fluorinated monoclinic HfO2(001), with 7.6 bridging F per nm², surface Hf atom (bonded to 4 O and 2 F, and to F of the adsorbate; 0.8 Å below the adsorbate-free surface's top heavy atom) beside reacted NF3 (split into NO (with O from the slab, with no bond to the surface) and 3 × F (on Hf)), coverage 0.95 per nm² | r2SCAN ΔSCF on r2SCAN+rVV10 geometries (remark: its lab check passed, but had no case like this; one of several forms of this termination; the surface is metastable, as it has a lower form; other products may be lower; less sure for a transition metal in a compound) | XPS chemical shift of Hf 4f7/2 from the substrate component: 0.04 eV | initial-state contribution to the Hf 4f7/2 core-level shift relative to the substrate peak: -0.44 eV | Hf 4f7/2 XPS shift due to final-state effects, measured from the substrate's own peak: 0.48 eV